Computed values

HSE predicts that Sn3Ge2Br8 in P-3m1, No. 164 has a calculated least direct gap of 0.43 eV.

r²SCAN gives LaYCo10 in P6/mmm, No. 191 a density of 7.90 g/cm³, an energy above competing phases of 46 meV/atom, a cohesive energy of 4.63 eV/atom and a states at Fermi level of 0.75 per eV per atom.

r²SCAN gives PaOF3 in R-3c, No. 167 a net magnetic moment of 0.00 μB/atom.

r²SCAN predicts that Fe3TiO6 in R3, No. 146 has a largest atomic moment of 3.71 μB, a magnetisation of 0.46 T and a lead of parallel spins over the best other order of -144 meV per magnetic atom.

r²SCAN predicts that strontium manganate(VI) (SrMnO4) in I4_1/amd, No. 141 has a lead of parallel spins over the best other order of 17.3 meV per magnetic atom.

r²SCAN+rVV10 predicts that SrMnTeO6 in P312, No. 149 has a volume of 13.3 Å³/atom.

r²SCAN predicts that CdFeO3 in R3, No. 146 has a density of 6.33 g/cm³, an energy above competing phases of 5 meV/atom and a cohesive energy of 4.20 eV/atom.

r²SCAN+U predicts that Sr3Ni2O6 in R-3c, No. 167 (remark: the magnetic order is undecided) has a largest atomic moment of 1.69 μB, a magnetisation of 0.00 T and a lead of parallel spins over the best other order of 0.0 meV per magnetic atom.